DFT results

Formula, Space group, Functional, Remark, Result, observed
Cu4Zn3Al, "I4/mmm, no. 139", r2SCAN meta-GGA, -, C_abs/V of a small sphere in water (400–700 nm) 20 μm²/μm³; C_abs/V of a small sphere in water (700–1350 nm) 1.1 μm²/μm³, -
MgCrSi2O6, "C2/c, no. 15", r2SCAN+U, -, atomic volume 11 Å^3/atom, -
AgFe2F8, "C2/m, no. 12", r2SCAN+U, -, formation energy relative to the convex hull 82 meV/atom; theoretical density 4.51 g/cm3, -
SrPdIn2Si, I4mm, r2SCAN meta-GGA, -, "ε″ (interband, 3 eV) 13; ε″ (interband, 5 eV) 5.5", -
NaY2AgS4, Imma, r2SCAN meta-GGA, -, c-axis hole effective mass 0.46 m₀; effective hole mass parallel to a 0.98 m₀; effective hole mass parallel to b 1.0 m₀, -
scheelite-type NH4ReO4, -, HSE06 hybrid DFT, -, calculated band-gap energy 5.7 eV, -
Ni4CuZn, "Cmmm, no. 65", r2SCAN meta-GGA, -, magnitude of CQ(Zn) 2.51 MHz; highest nuclear quadrupole resonance frequency of zinc 0.743 MHz, -
Sr2CrOsO6, R-3, r2SCAN+U, -, formation energy relative to the convex hull 0.0 meV/atom; theoretical density 7.16 g/cm3; formation energy with SOC -2.477 eV per atom, -
Ruddlesden-Popper Sr2HfO4, I4/mmm, HSE06 hybrid DFT, -, calculated band-gap energy 5.3 eV, -
AcN2, "C2/c, no. 15", r2SCAN meta-GGA, -, elastic stiffness C11 193 GPa; elastic stiffness C12 66.0 GPa; elastic stiffness C13 71.4 GPa; elastic stiffness C22 145 GPa; elastic stiffness C23 84.6 GPa; elastic stiffness C33 142 GPa, -
Au3SnBi2, "Cmcm, no. 63", r2SCAN+rVV10, -, Au 5d PDOS per atom integrated over occupied states 9.6; centroid of the occupied Au 5d PDOS (EF = 0) -5.04 eV; Sn 5s PDOS per atom integrated over occupied states 1.7; centroid of the occupied Sn 5s PDOS (EF = 0) -7.26 eV; Sn 5p PDOS per atom integrated over occupied states 2.6; centroid of the occupied Sn 5p PDOS (EF = 0) -3.55 eV, -
thallium (Tl), "Im-3m, no. 229", r2SCAN meta-GGA, -, calculated Eg (with SOC) 0.00 eV, "Tl (hexagonal): band gap 0 eV (metallic, no gap)"
ordered W0.5Mo0.5Cr, "P4/mmm, no. 123", r2SCAN meta-GGA, -, DOS(EF) (with SOC) 0.45 per eV per atom, -
Zr2CoNi9, "P4/mmm, no. 123", r2SCAN meta-GGA, -, saturation magnetisation μ_0M_s 0.34 T; DOS spin polarization at EF -82 %, -
Sc4CoNi2Rh, R-3m, r2SCAN meta-GGA, -, enthalpy of formation -0.6 eV per atom, -
Pt2RhS6, "C2/m, no. 12", r2SCAN+rVV10, "metallic, and in good metals electrons carry most of the heat", B/G ratio 3.26; speed of sound (longitudinal) 3.53 km s⁻¹; shear sound velocity 1.65 km s⁻¹; mean acoustic wave velocity 1.85 km s⁻¹; Debye temperature 207 K; κ_min 0.53 W/m-K, -